[GGA-PBEsol] rhombohedral BaGa₂GeO₆ [#148]: theoretical E_gap = 3.50 eV
[r²SCAN] monoclinic Ag₂Li₂MoO₄ [#12], lattice fixed to that of Na₂Li₂MoO₄: theoretical E_gap = 0.00 eV
[PBEsol+DMFT] tetragonal Fe₃Ni₁₂Pd [#123], sheared by +3% between the [001] and [110] axes: theoretical E_gap = 0.00 eV
[PBEsol+DMFT] hcp Fe [P63/mmc], +3.6% shear strain between [11-20] and [1-100]: theoretical E_gap = 0.00 eV [experiment: unstrained Fe (Im-3m): band gap 0 eV (a metal, no gap)]
[HSE] MgCdZn2S4 [R3m], -1.5% biaxial strain in the (0001) plane: theoretical E_gap = 2.78 eV
[GGA-PBEsol] tetragonal LuP₅Y₄ [#87], +1% (001) biaxial strain: theoretical E_gap = 0.00 eV
[r2SCAN0] trigonal CsKNaSb [#164]: theoretical E_gap = 1.85 eV
[optPBE-vdW] tetragonal Au₈Pt [#139]: theoretical E_gap = 0.00 eV
[GGA-PBEsol] tetragonal Co₁₅FeNi₄ [#123], external pressure of 5 GPa: theoretical E_gap = 0.00 eV
[r2SCAN0] monoclinic O₉Si₄Sn [#5], external pressure of 1.5 GPa: theoretical E_gap = 5.36 eV
[HSE] orthorhombic FeIrNiTa [#47]: theoretical E_gap = 0.00 eV
[r2SCAN+D3(BJ)] 3R-tantalum(IV) sulfide [#160], -1% (0001) biaxial strain: theoretical E_gap = 0.00 eV
[HSE] cubic Au₃Si [#221]: theoretical E_gap = 0.00 eV
[HSE] Ga5AlN2As4 [P3m1]: theoretical E_gap = 0.00 eV
[r²SCAN] orthorhombic B₄NbTi₂ [#71]: theoretical E_gap = 0.00 eV
[HSEsol] half-Heusler GeNiTi [#216], +1.6% strain applied along the [111] axis: theoretical E_gap = 0.82 eV
[HSE] monoclinic Hf₂PtSi₂ [#12]: theoretical E_gap = 0.00 eV
[WC] tetragonal O₁₀Si₃Sr₄ [#139]: theoretical E_gap = 3.36 eV
[rVV10] orthorhombic C₆H₆O₇ [#19], external pressure of 1.5 GPa: theoretical E_gap = 4.23 eV
[optPBE-vdW] monoclinic manganese(II) pyroarsenate [#12], ferromagnetic (001) planes stacked antiferromagnetically: theoretical E_gap = 0.68 eV
[AM05] orthorhombic GeRh₇ [#25], lattice fixed to that of Co₇Ge: theoretical E_gap = 0.00 eV
[r²SCAN] rhombohedral Au₃NO₃Se [#161]: theoretical E_gap = 0.72 eV
[r²SCAN] tetragonal AsCu₅Mn [#123]: theoretical E_gap = 0.00 eV
[HSE] rhombohedral Br₆OsTl [#166], +0.75% strain applied along the [112̄0] axis: theoretical E_gap = 1.43 eV
[WC] cubic beryllium telluride [#216]: theoretical E_gap = 1.86 eV [experiment: band gap 2.8 eV (zinc blende, 300 K, indirect, optical reflection)]
[M06-SX] monoclinic Ag₂BiO₆P [#12]: theoretical E_gap = 2.12 eV
[HSE] Ca2SiSe4 [Cmmm]: theoretical E_gap = 0.87 eV
[TASK] triclinic B₂Cu₂SSe₃ [#1]: theoretical E_gap = 2.07 eV
[HSE] cubic titanium trialuminide, -3% [110] uniaxial strain, lateral dimensions fixed: theoretical E_gap = 0.00 eV [experiment: unstrained TiAl3 (phase not stated): band gap 0 eV (metallic, no gap)]
[PBEsol+DMFT] RhPd3 [Pmmn]: theoretical E_gap = 0.00 eV
[DSH] Rb2SnSe2O8 [R-3m]: theoretical E_gap = 6.00 eV
[r²SCAN] hexagonal Au₃Co₂Ti₃ [#189]: theoretical E_gap = 0.00 eV